Computed values

[transition-state theory on r2SCAN+rVV10] clean Ru(0001), tetrakis(ethylmethylamido)hafnium adsorbed on a full inhibitor layer of trimethoxy(propyl)silane (bound by Si(nPr)(OMe)3 → SiC6H15O3* + ½ H2; 1.9 per nm²), 1.57 nm² periodic slab, gas held at 10 Pa (remark: not checked against measurements; with estimated vibrations): log10 of the fractional coverage of physisorbed or chemisorbed intact molecules in equilibrium with the gas at 250 °C, not counting reactions = -8.7
[rev-vdW-DF2] AlHCl2* dissociation to AlHCl* + Cl* on the (110) face of the γ phase of TiAl, Al-terminated (remark: this method missed its lab check): E_TS − E_IS, with the adsorbed reactant as initial state = 0.38 eV, E_TS − E(gas-phase reactant) = -1.58 eV
[RPBE//r2SCAN+rVV10] HCl/Ge(100) at a coverage of 1.6 HCl per nm², starting from the clean p(2×2) buckled-dimer surface, removal of one surface atom as GeCl2(g), periodic surface cell, 1.28 nm² in area (remark: not checked against measurements; an upper bound): removal energy at the easiest site found, with any ligands taken from the surface = 2.45 eV
[ωB97M-V//r2SCAN+rVV10] amorphous SiO2 with 4.1 OH per nm², etch step (*O)2Si(OH)2 + HF(g) → (*O)SiF(OH)2 + *OH (HF breaking the Si-O back bond), at a site where one Si atom starts bonded to O at 1.60, O at 1.63, O at 1.64, O at 1.64 Å, 1.45 nm² cell (remark: not checked against measurements; one patch of a glass that a learned potential made; one site of one small amorphous model; the surface is metastable, as it has a lower form): adsorption energy E_ads prior to reaction, with negative values for exothermic adsorption = -0.64 eV